First-principles data

With r2SCAN+rVV10, we obtain for Cr/Ag(100) (single adatom) a shortest distance to an Ag atom at the most stable adsorption site of 2.74 Å, a z$_{ad}$ − z$_{top}$(clean) at the lowest-energy site of 1.80 Å, a Bader charge at the most stable site of 0.50 e and a Hirshfeld spin moment (absolute value) of the adsorbed atom at its global-minimum adsorption site of 4.69 Bohr magnetons.